Calculations on AuMoTiHf [P4mm] with DFT-r2SCAN (remark: metallic, and in good metals electrons carry most of the heat) yield a ratio of bulk modulus to shear modulus of 3.49, a v_l of 4.29 km s⁻¹, a sound velocity v_T (shear mode) of 1.95 km s⁻¹, an average speed of sound of 2.20 km s⁻¹, a Debye temperature of 252 K and a minimum lattice thermal conductivity of 0.68 W/(m K).
With r²SCAN+U, we obtain for PuIn2CuO8 [P-1] an E_above_hull of 104 meV atom⁻¹, a mass per unit volume of 7.25 g/cc and a spin-orbit-corrected formation energy per atom of -1.808 eV per atom.
Calculations on CeCaKBr6 [P-31c] with r²SCAN+U yield a mean atoms-in-molecules (AIM) basin volume for K of 23.4 Å^3, a mean atoms-in-molecules (AIM) basin volume for Ca of 13.9 Å^3, a mean atoms-in-molecules (AIM) basin volume for Ce of 21.1 Å^3 and a mean atoms-in-molecules (AIM) basin volume for Br of 45.5 Å^3.
With r²SCAN+U+rVV10, we obtain for FeCa2O3Br [P4/nmm] a maximum sphere-projected spin moment of 3.76 Bohr magnetons.